DFT results

Crystal; Space group; Case; Method; Net moment [μB/atom]
CuO3Zn2; #156; 33% unlike-species pairs, P3m1 ordering; DFT-PBE; 0.02